At the r²SCAN+rVV10 level, SnGeO$_{2}$ (space group P4mm, no. 99) (-3% biaxial strain in the (001) plane) shows a cell volume per atom of 15 Å3/atom.
At the GGA-PBEsol level, Nb$_{5}$MoC$_{3}$N$_{3}$ (space group P3m1, no. 156) shows a cell volume per atom of 11 Å3/atom.
At the GGA-PBEsol level, ZnTlAlSeTe$_{3}$ (space group P1, no. 1) (remark: doubtful: the gap is so narrow that the bands may be crossed or inverted) shows a calculated lowest direct bandgap of 0.323 eV.
At the GGA-PBEsol level, Ga$_{3}$P$_{2}$As (space group P6$_{3}$mc, no. 186) shows an E$_{f}$ of -0.4 eV/atom.